Simulation summary

## vanadium cobalt germanide V5CoGe2 in P-4m2
GGA-PBEsol results
formation energy from the elements: -0.39 eV per atom

## KVSe2O8 in C2/m
r²SCAN results
formation energy from the elements: -1.39 eV per atom